Formula	Symmetry	Case	Theory	Remark	Result
InSc3Ag2	P4/mmm	-	DFT (PBEsol)	without LO-TO splitting	top optical phonon 222 cm-1
NaYSeTe	I212121	-	DFT (PBEsol)	-	mean electron mass 1.66 m_e
AgIn2BiS2	I-4m2	-	hybrid DFT (HSE06)	doubtful: it includes the strain energy of another functional's geometry	energy of formation -0.28 eV/atom
Ba3Sr3AsP2Br3	Cm	-	DFT (r2SCAN)	-	energy of formation -1.89 eV/atom
Ta8Ag	I4/mmm	-	PET-OMat-S (machine-learned potential)	-	lowest optical phonon at the zone centre (negative if imaginary) 68.87 cm⁻¹
HfTiSi2S8	I-4m2	-2.25% uniaxial strain along [100]	rev-vdW-DF2	-	computed band gap 0.93 eV
ZrTiGeS6	P3m1	-	rVV10	-	volume 21.0 Å³/atom
Cd2AlBiO6	R3	-	DFT (PBEsol)	-	elastic Debye temperature 437.9 K